DFT results

Calculations on XeF2 adsorbed on the clean GaAs(110) surface (coverage 0.74 per nm², reacted: split into Xe (unbound), F (on Ga) and F (on As), 2 Xe-F bonds opened) with r2SCAN+rVV10 yield a net Bader charge on the adsorbate's original atoms of -1.40 e and an adsorption-induced vacuum level shift of 0.19 eV.
Calculations on Si2H6(ads) → SiH3SiH2(ads) + H(ads) on Ir(211) with 1.6 nm⁻² of preadsorbed hexafluoroacetylacetonate (1.82 nm² cell, hfac: hexafluoroacetylacetonate) with optB88-vdW//rev-vdW-DF2 (remark: the same calculation in rev-vdW-DF2 missed its lab check on clean surfaces' barriers; it may split as it lands) yield an activation energy from the adsorbed reactant of 0.25 eV.